Calculated properties

The band of the Si-N stretch of NH2 bonded to Si (mixed with the motion of the slab's own bonds; one mode per cell) at the reacting site before the step N-H* + SiMe3Cl → N-SiMe3* + HCl on β-Si3N4(0001) functionalized with NH2 at 6.0/nm² and NH at 6.0/nm² (slab model with a cell area of 1.5 nm²) was studied in r²SCAN+rVV10, where its ⟨d⟩ of the stretching bonds equals 1.728 Å, its Cartesian spring constant between the bonded atoms along the internuclear axis equals 20.2 eV/Å² and its relative contribution of the named vibration to the band equals 69 %. Within rev-vdW-DF2, the band of the N-C stretch of CH3 bonded to N (mixed with the N-C stretch of CH2 bonded to C and N; skeletal bend at Hf bonded to three N and O; the highest in wavenumber of 3 such; one mode per cell) at the reacting site after the step O-H* + Hf(NEtMe)4 → O-Hf(NEtMe)3* + HNEtMe on a-SiO2 surface at a coverage of 4.1 OH/nm² (slab model with a cell area of 1.5 nm²) (remark: one small patch, and a learned potential made the glass; the product may have lower forms) is found to have a ⟨d⟩ of the stretching bonds of 1.451 Å. Within rev-vdW-DF2, the band of the O-H stretch of OH bonded to two Hf (one mode per cell) at the reacting site before the step O-H* + O-HfCl3* → (O)2HfCl2* + HCl (earlier: HfCl4 binds at O-H and loses Cl as HCl) on hydroxylated (-111)-oriented monoclinic HfO2 surface with 2.3 × 10¹⁴ terminal and 2.3 × 10¹⁴ bridging OH per cm² (slab model with a cell area of 1.3 nm²) is found to have a ⟨d⟩ of the stretching bonds of 0.973 Å. Within rev-vdW-DF2, the band of the antisymmetric C-H stretch of CH2 bonded to C and N (mixed with the antisymmetric C-H stretch of CH3 bonded to N; the higher in wavenumber of 2 such; one mode per cell) at the reacting site after the step O-H* + Hf(NEtMe)4 → O-Hf(NEtMe)3* + HNEtMe on Si(100)-(2×1), with one OH and one H on each dimer, and every OH on the same side of the row (1.2 nm² cell) (remark: the product may have lower forms) is found to have a ⟨d⟩ of the stretching bonds of 1.110 Å.